First-principles data

* gas-phase TS for protolytic formation of AlF3 from Al(C2H5)F2 and HF with release of C2H6, reaction path with 2S+1 = 1: ωB97X-D3(BJ) r(Al–C) for the bond being broken 2.03 angstrom, bond order (Mayer) of the Al–C bond undergoing cleavage 0.83, r(H–F) for the bond being broken 1.07 angstrom, bond order (Mayer) of the H–F bond undergoing cleavage 0.59, forming Al–F bond length 1.90 angstrom, Mayer bond order of the incipient Al···F bond 0.51
* the reactant complex of the gas-phase ligand exchange MoCp2Cl2 + AlCl3 → MoCpCl3 + AlCpCl2, singlet: ωB97X-D3(BJ) (remark: spin-contaminated) separation of the aluminum and carbon atoms between which the reaction forms a bond 3.67 angstrom, aluminum-carbon bond order from Mayer analysis for the bond that the reaction forms 0.00